Relaxed structures from a DFT study of As on In's site at the In core of the 30° Shockley partial in InP (F-43m)

They can include metastable forms and reference structures, such as a clean host or a free molecule. Learned potentials proposed many of the starting structures, and made any amorphous part.

The defect in the dipole's cell (AsIn287P288, charge +3, net moment 1 μB), relaxed in r2SCAN:
576
Lattice="22.3452 -20.4671 0.9988 21.172 20.4671 -0.9253 0 0 16.707" pbc="T T T"
P 13.007 9.786 -0.407
In 27.534 7.235 -0.254
P 27.513 9.783 -0.256
In 15.433 10.629 -0.282
In 29.91 10.64 -0.341
P 15.466 13.201 -0.262
P 17.894 6.389 -0.229
P 25.139 6.377 -0.195
In 20.311 7.227 -0.194
P 20.285 9.783 -0.211
In 22.697 10.629 -0.205
P 22.701 13.184 -0.167
In 17.895 14.038 -0.182
In 25.107 14.036 -0.201
In 25.201 3.828 -0.136
P 17.962 16.602 -0.093
P 25.13 16.59 -0.118
In 20.392 17.468 -0.066
In 15.863 0.441 0.035
In 22.947 0.415 0.029
P 13.525 -0.481 0.14
In 28.004 -2.986 0.241
In 13.552 -3.035 0.293
P 30.522 -7.234 0.393
P 32.937 -3.755 0.37
In 11.18 -6.565 0.483
In 32.938 -6.358 0.487
P 11.23 -4.052 0.494
P 8.742 -7.29 0.619
In 6.349 -3.011 0.736
In 35.343 -2.957 0.849
P 6.389 -0.448 0.87
In 4.056 0.466 0.99
P 42.922 -0.436 1.087
In 40.534 0.437 1.147
P 4.407 3 1.243
P 35.451 -0.316 1.324
In 6.861 3.829 1.304
P 6.921 6.387 1.42
In 35.946 3.867 1.525
P 9.974 -0.64 1.63
P 35.948 6.407 1.557
In 9.36 7.197 1.617
P 11.892 2.919 1.716
P 33.511 2.96 1.715
In 31.143 7.281 1.701
P 31.139 9.819 1.728
In 11.796 10.656 1.663
In 14.302 3.823 1.843
P 14.244 6.381 1.762
P 28.758 6.402 1.829
In 16.667 7.228 1.848
P 16.653 9.79 1.817
In 26.308 10.632 1.839
In 28.787 3.858 1.89
P 21.523 6.378 1.903
In 23.929 7.228 1.894
P 23.903 9.781 1.882
In 19.074 10.631 1.875
P 19.092 13.192 1.91
P 26.306 13.184 1.874
In 21.509 14.043 1.929
P 31.506 -0.326 2.005
P 19.184 2.976 1.954
P 26.416 2.97 1.958
In 21.591 3.824 1.97
P 21.564 16.603 2.019
In 23.979 17.468 1.995
P 24.195 -0.443 2.115
In 12.245 0.408 2.142
In 19.354 0.428 2.137
In 26.583 0.423 2.08
In 21.946 -16.61 2.242
P 16.954 -0.427 2.186
P 19.526 -17.477 2.287
P 22.009 -14.055 2.331
In 24.43 -13.202 2.339
In 21.997 -6.394 2.34
P 21.936 -3.838 2.265
In 17.106 -2.979 2.299
In 24.345 -2.995 2.275
In 17.197 -13.202 2.394
P 17.196 -10.651 2.424
P 24.455 -10.641 2.371
In 19.609 -9.796 2.374
In 26.878 -9.794 2.417
P 19.585 -7.241 2.357
P 26.881 -7.224 2.388
In 14.756 -6.401 2.446
P 14.713 -3.847 2.407
P 29.282 -3.782 2.365
In 31.714 -2.944 2.436
As 33.578 0.711 2.401
In 29.304 -6.372 2.463
In 9.964 -3.104 2.476
P 31.728 -10.689 2.561
In 12.378 -9.813 2.563
P 12.361 -7.27 2.607
P 34.165 -7.225 2.598
In 7.536 -6.439 2.716
In 36.597 -6.401 2.809
P 7.561 -3.89 2.775
In 7.821 0.426 2.801
P 36.65 -3.816 2.89
In 39.113 -3.013 2.998
P 2.956 -0.438 3.093
In 0.57 0.438 3.147
P 39.322 -0.454 3.215
In 36.97 0.439 3.336
P 8.134 2.926 3.376
P 37.116 2.99 3.581
In 10.593 3.719 3.744
P 10.584 6.305 3.727
In 34.782 7.281 3.663
In 32.331 3.966 3.804
P 32.362 6.48 3.781
In 13.001 7.205 3.833
P 13.006 9.784 3.771
In 29.928 10.652 3.829
P 17.886 6.377 3.948
In 27.544 7.25 3.923
P 27.525 9.798 3.919
In 15.429 10.636 3.893
P 15.453 13.209 3.911
P 15.526 2.969 3.969
P 30.001 2.995 3.973
In 17.95 3.819 4.025
In 25.206 3.831 4.042
P 25.149 6.382 3.98
In 20.303 7.224 3.985
P 20.285 9.783 3.965
In 22.698 10.635 3.972
P 22.714 13.194 4.008
In 17.884 14.037 3.999
In 25.124 14.053 3.975
In 30.145 0.449 4.112
P 22.815 2.97 4.066
P 17.941 16.6 4.095
P 25.188 16.614 4.056
In 20.369 17.461 4.115
P 27.789 -0.45 4.188
P 20.598 -0.435 4.211
In 15.664 0.425 4.236
In 22.989 0.421 4.196
P 23.126 -17.474 4.328
In 25.553 -16.612 4.336
In 20.725 -2.987 4.348
In 18.354 -16.601 4.39
P 25.628 -14.055 4.431
In 20.81 -13.196 4.425
P 23.217 -7.237 4.435
In 18.383 -6.391 4.448
P 18.325 -3.839 4.38
P 25.58 -3.841 4.38
In 27.993 -3 4.429
P 13.224 -0.436 4.367
P 18.394 -14.051 4.47
In 28.055 -13.213 4.499
P 20.818 -10.641 4.46
P 28.091 -10.647 4.516
In 16.007 -9.793 4.523
In 23.235 -9.795 4.455
P 15.98 -7.247 4.516
In 25.635 -6.401 4.463
In 13.478 -2.986 4.474
P 13.605 -10.655 4.618
In 30.517 -9.809 4.629
P 30.533 -7.226 4.57
P 33.003 -3.753 4.566
In 11.116 -6.357 4.668
In 32.954 -6.357 4.664
P 11.06 -3.769 4.687
P 8.738 -7.265 4.794
In 6.434 -3.002 4.904
In 35.458 -3.018 5.011
P 6.727 -0.442 4.994
In 4.283 0.426 5.13
P 42.861 -0.444 5.277
In 40.482 0.437 5.349
P 35.806 -0.48 5.426
P 4.441 2.98 5.407
In 33.605 0.664 5.486
In 6.883 3.811 5.461
P 6.931 6.375 5.582
In 35.986 3.942 5.679
P 35.985 6.47 5.741
In 9.363 7.196 5.784
In 11.794 10.655 5.84
P 11.841 2.884 5.924
P 33.58 3.137 5.851
P 14.23 6.358 5.944
In 31.144 7.284 5.896
P 31.139 9.822 5.905
In 14.273 3.791 6.032
P 28.758 6.402 6.005
In 16.655 7.216 6.023
P 16.647 9.781 5.989
In 26.306 10.628 6.015
P 19.189 2.977 6.126
P 26.413 2.969 6.136
In 21.595 3.825 6.144
In 28.783 3.857 6.055
P 21.524 6.378 6.078
In 23.93 7.227 6.068
P 23.901 9.78 6.057
In 19.07 10.625 6.051
P 19.093 13.187 6.082
P 26.299 13.178 6.056
In 21.51 14.042 6.101
P 31.445 -0.418 6.19
P 21.57 16.602 6.185
In 23.983 17.477 6.153
P 16.974 -0.436 6.281
P 24.188 -0.442 6.304
In 19.367 0.427 6.269
In 26.576 0.422 6.277
In 21.934 -16.61 6.423
P 21.936 -3.834 6.449
P 19.515 -17.478 6.469
P 22.001 -14.055 6.508
In 24.42 -13.199 6.517
P 24.447 -10.641 6.546
P 19.589 -7.23 6.541
In 22.001 -6.389 6.52
P 14.714 -3.856 6.532
P 29.261 -3.826 6.539
In 17.105 -2.986 6.454
In 24.345 -2.994 6.455
In 17.226 -13.168 6.574
P 17.21 -10.623 6.609
In 19.622 -9.782 6.555
In 26.87 -9.804 6.597
P 26.867 -7.239 6.564
In 14.762 -6.407 6.602
In 29.289 -6.399 6.642
In 31.683 -2.972 6.592
In 12.105 0.4 6.563
P 31.727 -10.691 6.734
In 12.378 -9.817 6.698
P 12.364 -7.275 6.695
P 34.164 -7.229 6.781
In 7.529 -6.453 6.903
In 9.928 -3.102 6.916
In 36.598 -6.422 7.007
P 7.529 -3.908 6.995
P 36.655 -3.851 7.113
In 39.098 -3.006 7.195
P 2.99 -0.428 7.184
In 7.675 0.441 7.229
In 0.598 0.437 7.268
P 39.292 -0.446 7.438
In 36.932 0.48 7.563
P 8.087 2.96 7.578
P 9.93 -0.63 7.74
P 37.104 3.021 7.753
In 34.773 7.31 7.842
In 10.559 3.737 7.941
P 10.573 6.318 7.905
P 13.006 9.782 7.947
In 32.345 3.922 7.968
P 32.369 6.458 7.964
In 12.995 7.206 8.01
In 29.912 10.639 8.006
P 15.556 2.975 8.142
P 29.999 3.006 8.14
P 17.893 6.392 8.124
In 27.538 7.235 8.101
P 20.283 9.785 8.144
P 27.515 9.782 8.095
In 15.434 10.621 8.073
P 15.467 13.189 8.096
P 22.808 2.967 8.244
In 17.966 3.838 8.197
In 25.201 3.825 8.221
P 25.142 6.376 8.157
In 20.31 7.229 8.161
In 22.696 10.63 8.15
P 22.698 13.186 8.188
In 17.893 14.034 8.175
In 25.105 14.037 8.154
P 25.127 16.591 8.237
In 30.183 0.473 8.262
P 17.964 16.597 8.268
In 20.392 17.466 8.291
P 20.549 -0.43 8.391
P 27.814 -0.445 8.365
In 15.864 0.442 8.389
In 22.95 0.416 8.374
P 23.136 -17.476 8.496
In 25.564 -16.617 8.496
In 20.707 -2.982 8.523
P 13.525 -0.48 8.493
In 18.35 -16.601 8.573
P 25.631 -14.061 8.597
P 18.4 -14.049 8.65
In 20.814 -13.196 8.606
P 20.823 -10.642 8.638
In 23.238 -9.796 8.635
P 23.219 -7.239 8.612
In 18.37 -6.382 8.626
In 25.635 -6.401 8.64
P 18.301 -3.828 8.558
P 25.581 -3.841 8.556
In 13.553 -3.034 8.645
In 27.994 -2.998 8.599
In 28.061 -13.23 8.666
P 28.09 -10.662 8.691
In 15.995 -9.78 8.702
P 15.961 -7.229 8.698
P 30.527 -7.24 8.748
P 32.976 -3.76 8.737
P 13.58 -10.613 8.798
In 30.516 -9.821 8.806
In 11.18 -6.564 8.835
In 32.945 -6.356 8.843
P 11.23 -4.051 8.846
P 8.743 -7.29 8.969
In 6.348 -3.012 9.092
In 35.418 -2.976 9.19
P 6.385 -0.449 9.226
In 4.05 0.464 9.346
P 42.942 -0.44 9.444
In 40.558 0.431 9.508
P 35.65 -0.421 9.599
P 4.403 2.998 9.598
In 6.858 3.826 9.658
P 6.918 6.383 9.774
In 35.963 3.93 9.864
P 35.982 6.463 9.908
P 9.973 -0.64 9.984
In 9.358 7.192 9.97
In 11.793 10.651 10.017
P 11.891 2.918 10.07
P 33.55 3.155 10.061
P 14.243 6.381 10.116
In 31.141 7.298 10.057
P 31.138 9.834 10.082
In 14.301 3.822 10.197
In 28.796 3.849 10.242
P 28.762 6.397 10.181
In 16.666 7.228 10.204
In 23.932 7.227 10.248
P 16.651 9.79 10.176
P 23.906 9.78 10.234
In 19.072 10.631 10.231
In 26.311 10.632 10.192
P 26.308 13.184 10.226
P 19.184 2.976 10.307
P 26.419 2.969 10.311
In 21.592 3.823 10.323
P 21.525 6.377 10.256
P 19.09 13.192 10.269
In 21.507 14.044 10.286
P 31.309 -0.457 10.401
In 26.567 0.419 10.431
P 21.561 16.603 10.379
In 23.976 17.468 10.352
P 16.959 -0.424 10.539
P 24.181 -0.445 10.466
In 12.244 0.407 10.496
In 19.36 0.428 10.49
In 33.542 0.677 10.478
P 19.53 -17.481 10.642
In 21.945 -16.615 10.598
P 21.932 -3.836 10.617
In 24.34 -2.997 10.626
P 22.008 -14.06 10.685
In 17.221 -13.171 10.747
In 24.428 -13.211 10.692
P 24.446 -10.652 10.724
In 19.62 -9.784 10.727
P 26.857 -7.251 10.74
P 19.588 -7.232 10.71
In 21.999 -6.391 10.693
P 29.237 -3.845 10.717
In 17.108 -2.977 10.652
P 17.209 -10.626 10.777
In 26.867 -9.815 10.771
In 14.758 -6.396 10.8
In 29.276 -6.413 10.816
P 14.714 -3.843 10.761
In 9.964 -3.105 10.829
In 31.655 -2.994 10.767
P 31.725 -10.696 10.915
In 12.379 -9.804 10.919
P 12.362 -7.262 10.961
P 34.163 -7.234 10.955
In 7.539 -6.445 11.07
P 7.562 -3.894 11.128
In 36.598 -6.423 11.173
In 7.82 0.425 11.155
P 36.659 -3.853 11.261
In 39.108 -3.021 11.361
P 2.953 -0.439 11.454
In 0.564 0.435 11.514
P 39.357 -0.465 11.582
In 37.003 0.417 11.659
P 8.133 2.925 11.73
P 37.115 2.98 11.912
In 34.781 7.293 12.01
In 10.592 3.719 12.098
In 32.334 4.012 12.146
P 10.583 6.305 12.082
P 32.353 6.523 12.15
P 13.005 9.783 12.127
In 13 7.205 12.187
In 29.933 10.647 12.192
P 15.527 2.969 12.322
P 30.014 2.987 12.32
P 17.887 6.376 12.303
P 25.154 6.38 12.334
In 20.304 7.223 12.338
In 27.55 7.25 12.273
P 20.287 9.781 12.319
P 27.527 9.798 12.272
In 15.428 10.635 12.256
In 22.699 10.634 12.325
P 15.45 13.208 12.283
In 25.126 14.052 12.329
P 22.816 2.969 12.42
In 17.951 3.817 12.379
In 25.207 3.827 12.394
P 22.716 13.193 12.361
In 17.881 14.037 12.359
P 25.19 16.613 12.41
In 30.08 0.427 12.472
P 17.934 16.601 12.462
In 20.363 17.461 12.476
P 27.73 -0.461 12.558
P 20.6 -0.435 12.567
In 15.665 0.424 12.589
In 22.994 0.42 12.556
P 23.123 -17.477 12.687
In 18.347 -16.609 12.741
In 25.551 -16.617 12.693
P 25.563 -3.851 12.734
P 18.325 -3.836 12.734
In 20.726 -2.986 12.703
P 13.226 -0.436 12.721
P 18.397 -14.055 12.822
P 25.625 -14.06 12.787
In 20.811 -13.199 12.779
P 20.816 -10.644 12.814
In 23.232 -9.8 12.809
P 23.209 -7.243 12.789
In 18.385 -6.388 12.802
In 25.626 -6.41 12.816
In 13.479 -2.986 12.828
In 27.974 -3.009 12.774
In 28.052 -13.219 12.854
P 28.087 -10.655 12.871
In 16.01 -9.786 12.876
P 15.981 -7.24 12.871
P 30.526 -7.239 12.922
P 32.98 -3.763 12.904
P 13.607 -10.643 12.973
In 30.514 -9.818 12.984
In 11.117 -6.357 13.025
In 32.944 -6.359 13.015
P 11.061 -3.769 13.041
P 8.74 -7.269 13.152
In 6.436 -3.004 13.257
In 35.436 -3.018 13.348
P 6.728 -0.443 13.348
In 4.284 0.425 13.487
P 42.847 -0.443 13.649
In 33.541 0.658 13.634
P 35.772 -0.475 13.741
In 40.461 0.431 13.73
P 4.442 2.979 13.763
In 6.884 3.811 13.815
P 6.931 6.375 13.938
In 35.973 3.932 14.002
P 35.983 6.462 14.084
In 9.364 7.197 14.14
P 33.574 3.116 14.178
In 11.794 10.658 14.195
P 11.841 2.884 14.278
P 14.23 6.357 14.297
In 31.15 7.276 14.275
P 16.649 9.779 14.347
P 31.141 9.816 14.276
In 14.273 3.791 14.385
In 28.781 3.862 14.381
P 21.526 6.377 14.43
P 28.758 6.406 14.36
In 16.656 7.215 14.377
In 23.932 7.226 14.418
P 23.903 9.778 14.41
In 19.072 10.623 14.404
In 26.307 10.627 14.368
P 19.096 13.185 14.437
P 26.301 13.177 14.409
P 31.431 -0.417 14.527
P 19.19 2.975 14.48
P 26.414 2.968 14.491
In 21.596 3.823 14.497
In 21.513 14.041 14.455
P 21.573 16.601 14.539
In 23.986 17.476 14.506
P 16.975 -0.436 14.636
In 19.368 0.426 14.624
P 24.186 -0.442 14.673
In 26.575 0.42 14.655
P 19.507 -17.482 14.827
In 21.928 -16.613 14.781
P 21.935 -3.836 14.806
In 17.105 -2.987 14.809
In 24.344 -2.995 14.811
P 21.998 -14.058 14.865
In 17.223 -13.172 14.92
In 24.417 -13.202 14.872
P 24.444 -10.644 14.902
In 19.62 -9.784 14.908
P 19.588 -7.232 14.896
P 26.861 -7.243 14.917
In 22 -6.391 14.876
P 14.714 -3.857 14.888
P 29.245 -3.833 14.885
In 31.656 -2.96 14.914
In 12.106 0.4 14.917
P 17.209 -10.627 14.961
In 26.867 -9.807 14.95
In 14.762 -6.409 14.958
In 29.282 -6.404 14.988
P 31.727 -10.69 15.091
In 12.379 -9.82 15.056
P 12.364 -7.277 15.052
P 34.16 -7.224 15.134
In 7.531 -6.455 15.257
P 7.53 -3.909 15.349
In 9.929 -3.103 15.269
In 36.587 -6.396 15.368
P 36.621 -3.811 15.482
P 2.99 -0.428 15.54
In 39.077 -2.999 15.552
In 0.598 0.437 15.627
In 7.679 0.442 15.581
P 39.208 -0.434 15.817
In 36.826 0.505 15.888
P 8.089 2.961 15.932
P 9.932 -0.63 16.093
P 37.081 3.028 16.099
In 34.771 7.288 16.188
In 10.561 3.739 16.294
In 32.343 3.85 16.279
P 10.575 6.319 16.26
P 32.382 6.398 16.34
In 12.996 7.208 16.363
P 15.556 2.974 16.495
P 29.978 3.023 16.487
In 30.227 0.505 16.576
P 22.808 2.966 16.599
In 17.966 3.837 16.551
P 20.547 -0.432 16.75
P 27.862 -0.432 16.738
P 23.137 -17.476 16.851
In 18.342 -16.604 16.927
In 25.565 -16.616 16.85
P 18.3 -3.832 16.913
P 25.591 -3.834 16.913
In 20.706 -2.984 16.879
P 18.389 -14.054 17.002
P 25.631 -14.058 16.951
In 20.806 -13.198 16.961
In 28.061 -13.227 17.021
P 28.09 -10.658 17.045
P 20.821 -10.643 16.992
In 23.237 -9.795 16.99
P 23.223 -7.237 16.968
In 18.367 -6.387 16.981
In 25.64 -6.395 16.995
In 15.991 -9.791 17.055
P 15.959 -7.239 17.053
P 13.578 -10.634 17.153
In 30.514 -9.817 17.161
